DFT results

Task: estimate the r2SCAN meta-GGA result for Ge incorporated on the Si sublattice in tetragonal triuranium silicide (12.5% Ge substitution).
Answer: D(E) averaged from about 0.4 eV below to about 0.4 eV above E_F 1.917 states/eV per atom

Task: estimate the DFT-LDA result for trigonal HfPd2P2 (P-3m1).
Answer: D(E) averaged from about 0.4 eV below to about 0.4 eV above E_F 0.550 states/eV per atom

Q: What does HSE06 hybrid DFT give for Zr incorporated on the Nb sublattice in rhombohedral CrTa2NbC4 (R3m) (1 of 4 replaced)?
A: The D(E) averaged from about 0.4 eV below to about 0.4 eV above E_F is 0.226 states/eV per atom, the near-E_F spin polarization is -3.56 %, the cell spin magnetic moment is 9.975 Bohr magnetons and the maximum atom-resolved spin moment is 2.502 Bohr magnetons.

Q: What does r2SCAN+rVV10 give for Co incorporated on the Mo sublattice in Mo2GaC MAX phase (1 of 16 replaced)?
A: The D(E) averaged from about 0.4 eV below to about 0.4 eV above E_F is 0.546 states/eV per atom.

Q: What does r2SCAN meta-GGA give for Sc9In3N2 (P-3m1)?
A: The D(E) averaged from about 0.4 eV below to about 0.4 eV above E_F is 0.799 states/eV per atom.

Q: What does r2SCAN meta-GGA give for Ge substituting for Al (12-fold site) in YCoAl5 (P4/mmm) (1 in 20) (remark: doubtful: the k-mesh, or the interpolation on it, may be too coarse)?
A: The D(E) averaged from about 0.4 eV below to about 0.4 eV above E_F is 0.305 states/eV per atom.

Task: estimate the HSE06 hybrid DFT result for the neutral H interstitial in rhombohedral Hf6TiN7 (R-3) (supercell of 28 atoms).
Answer: D(E) averaged from about 0.4 eV below to about 0.4 eV above E_F 0.265 states/eV per atom

In the lab, FePd3 (AuCu3 type, Pm-3m) shows an ordered moment of 2.73 μB (for Fe, literature value, atomic order possibly incomplete).
Q: What does GGA-PBEsol give for tetragonal FePd3 (I4/mmm)?
A: The D(E) averaged from about 0.4 eV below to about 0.4 eV above E_F is 0.905 states/eV per atom, the near-E_F spin polarization is -32.11 % and the maximum atom-resolved spin moment is 3.275 Bohr magnetons.

Q: What does GAM give for cubic ErCu2In (Fm-3m)?
A: The D(E) averaged from about 0.4 eV below to about 0.4 eV above E_F is 2.626 states/eV per atom, the near-E_F spin polarization is -82.73 % and the maximum atom-resolved spin moment is 2.349 Bohr magnetons.

Q: What does MS-PBEl give for monoclinic In4GaTe3Se2 (C2/m)?
A: The D(E) averaged from about 0.4 eV below to about 0.4 eV above E_F is 0.434 states/eV per atom.

Q: What does GGA-PBEsol give for Au incorporated on the Cu sublattice in tetragonal La3Cu4Al4 (I-42m) (1 of 12 replaced)?
A: The D(E) averaged from about 0.4 eV below to about 0.4 eV above E_F is 0.578 states/eV per atom.

Q: What does HSE03 give for Au substituting for Pt (next to 6 Al and 3 Zr) in ZrPtAl (P-62c) (1 in 12)?
A: The D(E) averaged from about 0.4 eV below to about 0.4 eV above E_F is 0.330 states/eV per atom.

Task: estimate the HSEsol result for neutral antisite Fe on the Co sublattice in tetragonal Fe3Co4Pt (I4/mmm) (supercell of 32 atoms).
Answer: D(E) averaged from about 0.4 eV below to about 0.4 eV above E_F 0.352 states/eV per atom, near-E_F spin polarization -37.89 %, cell spin magnetic moment 69.86 Bohr magnetons and maximum atom-resolved spin moment 3.407 Bohr magnetons

Task: estimate the r2SCAN+D3(BJ)-ATM+SOC result for La2Pt3InGe4 (P-4m2).
Answer: D(E) averaged from about 0.4 eV below to about 0.4 eV above E_F 0.317 states/eV per atom

Q: What does DFT-LDA give for hexagonal Zr3C2Sn (P63/mmc)?
A: The D(E) averaged from about 0.4 eV below to about 0.4 eV above E_F is 0.274 states/eV per atom.

Task: estimate the GAM result for Ge incorporated on the Ti sublattice in NiAs-type titanium monoselenide (1 of 18 replaced) (remark: doubtful: it relaxed to a cell whose proportions differ from the given one's by over 8%).
Answer: D(E) averaged from about 0.4 eV below to about 0.4 eV above E_F 0.624 states/eV per atom

Task: estimate the OFR2 result for orthorhombic TaCoGe (Pnma).
Answer: D(E) averaged from about 0.4 eV below to about 0.4 eV above E_F 0.521 states/eV per atom

Task: estimate the HISS result for rhombohedral V2Co3NiSi6 (R3m).
Answer: D(E) averaged from about 0.4 eV below to about 0.4 eV above E_F 0.235 states/eV per atom

Task: estimate the r2SCAN meta-GGA result for neutral antisite Ir on the Pt sublattice (next to 6 Ir, 2 Pt and 4 Ti) in orthorhombic Ti2Ir3Pt3 (Pmmm) (supercell of 32 atoms).
Answer: D(E) averaged from about 0.4 eV below to about 0.4 eV above E_F 0.435 states/eV per atom

Task: estimate the GGA-PBEsol result for a neutral Cu vacancy (site 2 of 2) in RhCu2In (I-4m2) (32-atom cell).
Answer: D(E) averaged from about 0.4 eV below to about 0.4 eV above E_F 0.397 states/eV per atom

Task: estimate the HSE06 hybrid DFT result for a neutral missing Ag atom (site 1 of 3) in monoclinic AgCu2 (Cm) (supercell of 36 atoms).
Answer: D(E) averaged from about 0.4 eV below to about 0.4 eV above E_F 0.235 states/eV per atom

Task: estimate the GGA-PBEsol result for Sn substituting for Si (site 1 of 2) in Zr2Si (P31m) (1 in 9).
Answer: D(E) averaged from about 0.4 eV below to about 0.4 eV above E_F 0.812 states/eV per atom

Task: estimate the DFT-LDA result for monoclinic TiCoSi (C2/m).
Answer: D(E) averaged from about 0.4 eV below to about 0.4 eV above E_F 0.699 states/eV per atom

Task: estimate the r2SCAN meta-GGA result for P incorporated on the Ge sublattice in monoclinic copper germanium selenide (Cm) (1 of 5 replaced).
Answer: D(E) averaged from about 0.4 eV below to about 0.4 eV above E_F 0.238 states/eV per atom